{"formula": "Pd₇Hg", "sg": "Fm3̄m", "xc": "PET-MAD-S 1.6 (machine-learned potential)", "polycrystalline shear modulus in the Voigt-Reuss-Hill approximation [GPa]": 42.52, "Hill-averaged Young's modulus [GPa]": 117.1, "elastic constant C11 [GPa]": 191.3, "elastic constant C12 [GPa]": 142.4, "elastic constant C44 [GPa]": 61.55, "Hill-averaged Poisson ratio": 0.377}
{"formula": "Sr4Ti4O11", "sg": "Amm2", "xc": "MACE-MPA-0 (machine-learned potential)", "lowest zone-center optical phonon frequency (negative if imaginary) [cm⁻¹]": 17.56}